| Compound | Symmetry | Theory | Result |
|---|---|---|---|
| Li2PdPtH2 (lithium palladium platinum hydride) | Pmmm | DFT (PBEsol) | electrical resistivity of a square nanowire 8 nm wide at room temperature (with SOC) 6.4 μΩ·cm |
| CsLuF4 (cesium lutetium fluoride) | Cmcm | r2SCAN meta-GGA | heat of formation -3.90 eV per atom |
| LiLaGeS4 | P21/m | r2SCAN meta-GGA | average volume per atom 24.2 Å3/atom |
| MgTaCO | P4/nmm | r²SCAN+rVV10 | transport spin polarization (negative if minority spins dominate) 0.0 %; root mean square Fermi velocity 10.11 10⁵ m/s; min. plasma freq. over all directions 0.31 eV; ρλ product 18.8 10⁻¹⁶ Ω m²; ρλ along the best axis 12.6 10⁻¹⁶ Ω m²; max. eigenvalue of the ωp tensor 6.30 eV |